Computed values

Ag2HgSnSe4 [Pmn21]
functional: r²SCAN+rVV10
density: 6.39 g/cm³
energy above competing phases: 14 meV/atom
cohesive energy: 2.93 eV/atom
lab value: density 6.523 g/cm³ (orthorhombic, calculated from X-ray cell)

orthorhombic Al2O6SrTh(001) surface [Cmcm, #63]
functional: r²SCAN
surface energy: 1.77 J/m2

orthorhombic K2S5SbV [Pnma, #62]
functional: r²SCAN+rVV10
volume: 27.2 Å³/atom

monoclinic O8Si3Sr2 [P21/c, #14]
functional: r²SCAN
hole self-trapping energy: 1.26 eV
depth of the self-trapped hole's level: 2.83 eV
depth of the level of a hole self-trapped on O: 2.83 eV

BaYAuTe3 [Cmcm], interstitial H
functional: r²SCAN+rVV10, against HSE06's band edges
defect's donor level, below the conduction-band bottom: 0.62 eV
defect's acceptor level, above the valence-band top: 0.56 eV
defect's deepest level, from the nearer band edge: 0.56 eV
formation energy of interstitial H⁺ at the valence-band top: 1.37 eV

tetragonal CaPt3Sc2 [P4/mmm, #123], neutral calcium vacancy defect (v_Ca)
functional: r²SCAN
energy of a vacancy of the least electronegative element: 2.09 eV
change of the net moment by a vacancy: 0.00 μB

rhombohedral Ge4SSe3 [R3m, #160]
functional: r²SCAN+rVV10
density: 5.18 g/cm³
energy above competing phases: 68 meV/atom
cohesive energy: 3.62 eV/atom

tetragonal Bi2NaTa4Ti2 [I4/mmm, #139]
functional: r²SCAN
formation energy: -0.15 eV/atom

CsRb2Sc2AlF12 [P-1]
functional: r²SCAN
formation energy: -3.82 eV/atom

rhombohedral KLuO2 [R-3m, #166]
functional: r²SCAN
calculated band gap: 4.24 eV

hexagonal NiTc3 [P63/mmc, #194]
functional: r²SCAN
formation energy: -0.12 eV/atom

HgRh2S4 [Fd-3m], elements: metals
functional: r²SCAN
energy of the cheapest swap of two unlike atoms: 2.86 eV